Calculated properties

## the gas-phase ion-pair formation e⁻ + Rh(dmae) → Rh⁻ + dmae⁺ (rearranged) + e⁻, dmae: 2-dimethylaminoethoxo
B2GP-PLYP-D3(BJ)//ωB97X-D3(BJ) results
remark: not checked against measurements; a ground state's spin is unsure; an atom's spin-orbit lowering may be too small
minimum energy thermochemically required for the reaction at 0 K: 7.10 eV

## the gas-phase dissociative electron attachment e⁻ + ZrHCl3 → ZrCl3 + H⁻
r2SCAN-D4//ωB97X-D3(BJ) results
remark: not checked against measurements
minimum energy thermochemically required for the reaction at 0 K: 2.17 eV

## dissociative electron ionisation of an isolated RhOCl molecule giving neutral RhCl, O⁺ and 2 outgoing electrons
B2GP-PLYP-D3(BJ)//ωB97X-D3(BJ) results
remark: not checked against measurements
minimum energy thermochemically required for the reaction at 0 K: 17.69 eV

## dissociative electron ionisation of an isolated SiOBr molecule giving neutral SiBr, O⁺ and 2 outgoing electrons
r2SCAN-D4//ωB97X-D3(BJ) results
remark: not checked against measurements
minimum energy thermochemically required for the reaction at 0 K: 19.51 eV

## gas-phase dissociative ionization e⁻ + BF3(NHMe2) → BF2(NHMe2) + F⁺ + 2 e⁻
CCSD(T)//ωB97X-D3(BJ) results
remark: not checked against measurements
minimum energy thermochemically required for the reaction at 0 K: 24.74 eV

## fragmentation of an isolated RhF2(OH) molecule into RhF2⁻ and OH upon electron attachment
PBE0-D3(BJ)//ωB97X-D3(BJ) results
remark: not checked against measurements
minimum energy thermochemically required for the reaction at 0 K: -0.44 eV

## the gas-phase dissociative ionization e⁻ + HSO2 → S(O)H + O⁺ + 2 e⁻
PBE0-D3(BJ)//ωB97X-D3(BJ) results
remark: not checked against measurements
minimum energy thermochemically required for the reaction at 0 K: 17.64 eV

## reaction GeCl2(OH)2(g) + e⁻ → GeCl2(OH)⁺(g) + OH(g) + 2e⁻
B2GP-PLYP-D3(BJ)//ωB97X-D3(BJ) results
remark: not checked against measurements
minimum energy thermochemically required for the reaction at 0 K: 12.46 eV

## gas-phase dipolar dissociation e⁻ + ZnCl2(OH2) → ZnCl2⁻ + H2O⁺ + e⁻
B2GP-PLYP-D3(BJ)//ωB97X-D3(BJ) results
remark: not checked against measurements
minimum energy thermochemically required for the reaction at 0 K: 11.93 eV

## gas-phase dissociative ionization e⁻ + SiF(NMe2)3 → Si(NMe2)3⁺ + F + 2 e⁻
B2GP-PLYP-D3(BJ)//ωB97X-D3(BJ) results
remark: not checked against measurements
minimum energy thermochemically required for the reaction at 0 K: 11.77 eV

## gas-phase dissociative ionization e⁻ + TeEt2 → TeEt + C2H5⁺ + 2 e⁻
r2SCAN-D4//ωB97X-D3(BJ) results
remark: not checked against measurements
minimum energy thermochemically required for the reaction at 0 K: 10.21 eV

## the gas-phase dissociative electron attachment e⁻ + CClBr2 → CClBr + Br⁻
PBE0-D3(BJ)//ωB97X-D3(BJ) results
remark: not checked against measurements
minimum energy thermochemically required for the reaction at 0 K: -0.77 eV

## gas-phase dissociative ionization e⁻ + GeMe3(NH2) → GeMe2(NH2) + CH3⁺ + 2 e⁻
CCSD(T)//ωB97X-D3(BJ) results
remark: not checked against measurements
minimum energy thermochemically required for the reaction at 0 K: 13.19 eV

## the gas-phase dissociative ionization e⁻ + TaFCl2 → TaFCl⁺ + Cl + 2 e⁻
ωB97M-V//ωB97X-D3(BJ) results
remark: not checked against measurements; a ground state's spin is unsure; spin-contaminated
minimum energy thermochemically required for the reaction at 0 K: 12.88 eV

## the gas-phase dissociative electron attachment e⁻ + Hf(MeCp)(NMe2)3 → Hf(MeCp)(NMe2)2 + NMe2⁻
r2SCAN-D4//ωB97X-D3(BJ) results
remark: not checked against measurements
minimum energy thermochemically required for the reaction at 0 K: 3.25 eV

## gas-phase dissociative ionization e⁻ + SnMe3Br → SnMe3 + Br⁺ + 2 e⁻
CCSD(T)//ωB97X-D3(BJ) results
remark: not checked against measurements
minimum energy thermochemically required for the reaction at 0 K: 15.38 eV